DFT results

LiZrPdIn [F-43m, No. 216] by BLYP+SOC → computed band gap 0.50 eV
Sr3Ca3SnS8 [R-3m] by rev-vdW-DF2 → computed band gap 0.91 eV